First-principles data

Task: estimate the HSE06 hybrid DFT result for Ba<sub>3</sub>Sr<sub>2</sub>Al<sub>5</sub>Sn (#187).
Answer: average DOS within approximately ±0.4 eV of the Fermi level 0.332 states/eV per atom

Task: estimate the DFT (PBEsol) result for a V<sub>La</sub><sup>0</sup> center (next to 1 Ge, 2 S and 3 Te) in La<sub>8</sub>GeTe<sub>4</sub>S<sub>3</sub> (#166) (32-atom simulation cell).
Answer: average DOS within approximately ±0.4 eV of the Fermi level 0.447 states/eV per atom

Q: What does DFT (PBEsol) give for an Au<sub>Se</sub><sup>0</sup> center in Cs<sub>5</sub>AuO<sub>2</sub>Se (#123) (36-atom simulation cell)?
A: The total spin magnetic moment of the cell is 0.994 μ_B and the maximum atom-resolved spin moment is 0.071 μ_B.

Task: estimate the DFT-LDA result for a W<sub>Si</sub> center in thortveitite-type indium disilicate (25% W-doped) (remark: doubtful: the moment doesn't fit the electron count, so bands are partly filled on this k-mesh).
Answer: theoretical widest gap in the density of states around E<sub>F</sub> 2.390 eV and theoretical E<sub>LUMO</sub> − E<sub>HOMO</sub> 0.000 eV

Q: What does evGW@r²SCAN give for a Zr<sub>Hf</sub><sup>0</sup> center in HZO (#141) (24-atom simulation cell)?
A: The theoretical widest gap in the density of states around E<sub>F</sub> is 5.358 eV and the theoretical E<sub>LUMO</sub> − E<sub>HOMO</sub> is 5.358 eV.

Q: What does r²SCAN+D3(BJ) give for Sb2TeSe2 (C2/m)?
A: The mean Te–neighbor distance (3 nearest neighbors) is 2.974 Å and the mean Se–neighbor distance (3 nearest neighbors) is 2.876 Å.

Q: What does r2SCAN meta-GGA give for a La<sub>Mn</sub><sup>0</sup> center in LaMn<sub>2</sub>Rh<sub>3</sub> (#191) (36-atom simulation cell)?
A: The average DOS within approximately ±0.4 eV of the Fermi level is 0.626 states/eV per atom, the spin polarization near the Fermi level is 12.52 %, the total spin magnetic moment of the cell is 42.34 μ_B and the maximum atom-resolved spin moment is 3.764 μ_B.

Q: What does PBEsol+DMFT give for a Fe<sub>Co</sub> center in Ta<sub>9</sub>Co<sub>2</sub>S<sub>6</sub> (#189) (1/4 substitution)?
A: The maximum PM-phase persistent d-shell moment is 0.216 μ_B and the maximum short-time (τ = 0) d-shell moment is 1.732 μ_B.

Q: What does DFT (PBEsol) give for Pd<sub>9</sub>NiIn<sub>2</sub> (#123)?
A: The average DOS within approximately ±0.4 eV of the Fermi level is 1.067 states/eV per atom.

Q: What does DFT-LDA give for the (100) surface of CaPtGeSi2 (I4mm) (8.5 Å film)?
A: The theoretical bandgap is 0.00 eV.

Q: What does HSE06 hybrid DFT give for W substituting for Ta in Zr3TaSi2 (Fmm2) (1 in 6)?
A: The average DOS within approximately ±0.4 eV of the Fermi level is 0.366 states/eV per atom.

Q: What does rev-vdW-DF2 give for HfTa6Mo2 (C2/m)?
A: The average DOS within approximately ±0.2 eV of the Fermi level is 1.003 states/eV per atom.

Task: estimate the DFT (PBEsol) result for the (11-20) surface of InBi (P63mc) (4.7 Å film).
Answer: γ<sub>surf</sub> 0.27 J/m²

Q: What does DFT (PBEsol) give for ZnSn<sub>2</sub>Bi (#160)?
A: The wavenumber of the lowest-lying optical phonon at the Brillouin zone centre (negative if imaginary) is 63.39 cm-1.

Task: estimate the optB88-vdW result for an In<sub>Ag</sub> center in Ba<sub>2</sub>AgZn<sub>4</sub>Ge<sub>3</sub> (#115) (1/4 substitution).
Answer: average DOS within approximately ±0.4 eV of the Fermi level 0.322 states/eV per atom

Q: What does r²SCAN+SOC give for a (311) slab of RhIn<sub>2</sub> (#225) (11.4 Å thin film)?
A: The work function is 4.12 eV.

Task: estimate the PET-MAD-S 1.6 (machine-learned potential) result for a V<sub>N</sub><sup>0</sup> center in Y<sub>4</sub>CNO<sub>2</sub> (#139) (32-atom supercell, referenced to the pure elements).
Answer: E<sub>form</sub> 4.36 eV

Q: What does DFT (PBEsol) give for a neutral Au-on-Bi antisite in Au7Bi (Fm-3m) (32-atom cell)?
A: The average DOS within approximately ±0.4 eV of the Fermi level is 0.299 states/eV per atom.

Q: What does HISS give for a Zr<sub>Ti</sub> center (site 1 of 3) in Ti<sub>4</sub>Ni<sub>2</sub>P<sub>3</sub> (#38) (1/16 substitution)?
A: The average DOS within approximately ±0.4 eV of the Fermi level is 0.337 states/eV per atom.

Task: estimate the v2-sregTM result for the (100) surface of Co2NiAl5 (I4mm) (9.9 Å film).
Answer: theoretical bandgap 0.00 eV

Task: estimate the DFT (PBEsol) result for a Pt<sub>Ru</sub> center in MgLa<sub>4</sub>Ru (#216) (1/4 substitution).
Answer: energy of substitution -1.53 eV

Q: What does DFT (PBEsol) give for plutonium trihydride (#194) (remark: not the ground state)?
A: The average DOS within approximately ±0.4 eV of the Fermi level is 1.307 states/eV per atom, the spin polarization near the Fermi level is 96.83 % and the maximum atom-resolved spin moment is 3.947 μ_B.

Q: What does DFT (PBEsol) give for a (100) slab of MgAg<sub>2</sub>TiSe<sub>4</sub> (#82) (11.8 Å thin film)?
A: The average nearest-neighbor distance ⟨d<sub>NN</sub>⟩ is 2.459 Å, the slab thickness d between the centres of the outermost atoms is 11.23 Å and the shortest nearest-neighbor distance is 2.349 Å.

Task: estimate the SCAN+rVV10 result for the (001) surface of Mg3ZnIn (C2/m) (9.3 Å film).
Answer: work function 4.31 eV

Task: estimate the r2SCAN meta-GGA result for a (010) slab of CoPt<sub>5</sub> (#65) (17.4 Å thin film).
Answer: average nearest-neighbor distance ⟨d<sub>NN</sub>⟩ 2.688 Å, slab thickness d between the centres of the outermost atoms 15.44 Å and shortest nearest-neighbor distance 2.639 Å

Task: estimate the DFT (PBEsol) result for a V<sub>Pd</sub><sup>0</sup> center (site 3 of 4) in Mg<sub>2</sub>TaPd<sub>9</sub> (#123) (24-atom supercell, referenced to the pure elements).
Answer: E<sub>form</sub> 1.71 eV

Task: estimate the PET-OMat-S (machine-learned potential) result for an Al<sub>Fe</sub> center in Fe<sub>2</sub>Si<sub>3</sub> (#164) (1/18 substitution).
Answer: energy of substitution 1.22 eV

Task: estimate the HSE06 hybrid DFT result for a Pd<sub>Ni</sub> center (site 2 of 2) in Ni<sub>6</sub>InSn (#187) (1/18 substitution).
Answer: average DOS within approximately ±0.4 eV of the Fermi level 0.529 states/eV per atom

Q: What does mBEEF give for a Pt<sub>Sc</sub> center in wolframite-type scandium tantalate (1/4 substitution)?
A: The total spin magnetic moment of the cell is 1 μ_B and the maximum atom-resolved spin moment is 0.579 μ_B.

Task: estimate the r²SCAN+SOC result for an In<sub>Ga</sub> center (4-fold site) in Y<sub>2</sub>Pt<sub>4</sub>Ga<sub>3</sub>Si (#21) (1/9 substitution).
Answer: average DOS within approximately ±0.4 eV of the Fermi level 0.403 states/eV per atom

Task: estimate the r2SCAN meta-GGA result for the (010) surface of Ta2Ni2GeSi (Pmc21) (21.2 Å film).
Answer: theoretical bandgap 0.00 eV

Q: What does r2SCAN meta-GGA give for a (010) slab of Cd<sub>3</sub>SeTe<sub>2</sub> (#9) (6.7 Å thin film)?
A: The electron affinity χ is 3.73 eV.